Simulation summary

Formula  Symmetry  Method  Excess of occupied over unoccupied states in the immediate vicinity of EF [%]  min(DOS just below EF, DOS just above EF) [per eV per atom]
KRu₂Ge₂  I4/mmm  r²SCAN  54  0.37
Sc₃CoNi₂Sb₃  P3m1  r²SCAN  55  0.29